Calculated properties

DFT-r2SCAN predicts that HgMg3S4 (space group R3m) has a static permittivity of 9.

DFT-PBEsol gives Y3InCu4O8 (space group R-3m, No. 166) a static permittivity of 11.

DFT-PBEsol predicts that Na2AsPS4 (space group P1) has a static permittivity of 9.

DFT-PBEsol predicts that ordered Mg0.75Cd0.25O (space group Pmmm, No. 47) has a static permittivity of 17.

In experiments on La2O3 (hexagonal, P-3m1), the static permittivity is 30. DFT-r2SCAN gives La2O3 (space group P4_2/mcm, No. 132) a static permittivity of 19.

DFT-r2SCAN gives LuGaNb2O8 (space group Cm, No. 8) a static permittivity of 19.

DFT-r2SCAN gives ZnAl2GeO6 (space group R3) (on the lattice of ZnAl2SnO6) a static permittivity of 15.

DFT-PBEsol predicts that Ca2H3Br (space group P-3m1, No. 164) has a static permittivity of 14.